First-principles data

## MoCuAl$_{4}$ in #123, (101) surface, 16.9 Å thick
r²SCAN results
surface energy per unit area: 1.42 J/m2

## CrMnRh6 in P4/mmm, Cu substituting for Mn, 1 in 4
GGA-PBEsol results
average DOS within approximately ±0.4 eV of the Fermi level: 1.011 states/eV per atom
spin polarization near E$_{F}$: 23.67 %
net magnetic moment of the simulation cell (spin only): 9.99 Bohr magnetons
largest local magnetic moment (spin contribution): 2.967 Bohr magnetons

## Mn5Si3-type Y$_{5}$Si$_{3}$, Ti$_{\mathrm{Y}}$ center (15-fold site), 1 out of 20
GGA-PBEsol results
lattice constant a: 8.332 Å
unit cell dimension c: 6.239 Å
average nearest-neighbor distance at the 15-coordinate dopant site: 3.380 Å
relative change in mean atomic volume: -1.910 %

## ordered Cs$_{0.5}$Rb$_{0.5}$BiS$_{2}$ in #5, (100) surface, 7.8 Å thick
r²SCAN results
mean distance to the closest neighbouring atom: 2.753 Å
z$_{max}$ − z$_{min}$ of the slab's atomic positions: 5.589 Å
shortest nearest-neighbor distance: 2.532 Å

## Sr$_{3}$Cu$_{2}$Ge$_{3}$ in #63, (010) surface, 11.4 Å thick
HSE results
calculated E$_{g}$: 0.00 eV

## CoPbO6At in P312, no. 149, F_i^{0}, 27-atom cell
PBEsol+U results
net magnetic moment of the simulation cell (spin only): 0.995 Bohr magnetons
largest local magnetic moment (spin contribution): 0.151 Bohr magnetons

## BaTiAs$_{2}$O$_{8}$ in #147, Ge$_{\mathrm{As}}$ center, 1 out of 6
r²SCAN results
net magnetic moment of the simulation cell (spin only): 1 Bohr magnetons
largest local magnetic moment (spin contribution): 0.469 Bohr magnetons

## Mg$_{4}$LaIr$_{2}$ in #136, (100) surface, 8.4 Å thick
HSE results
average DOS within approximately ±0.2 eV of the Fermi level: 0.227 states/eV per atom